DFT results

At the HSE06 ΔSCF on r²SCAN geometries level, the O–Ga complex (O_i–Ga_Al) in alpha-Al2O3 (charge 0, atom: Al with 7 O at 1.84 to 2.28 Å, 1.8 Å from the defect) (remark: such values missed their lab check, which had only other elements) shows an Al 2p core-level shift relative to the perfect crystal of 0.18 eV. At the HSE06 ΔSCF on r²SCAN geometries level, Al on N's site in wurtzite AlN in P63mc (charge +2, atom: Al with 4 N at 1.84 to 2.06 Å and 1 Al at 2.61 Å, 4.0 Å from the defect) (remark: such values missed their lab check, which had only other elements) shows an Al 2p core-level shift relative to the perfect crystal of 1.52 eV.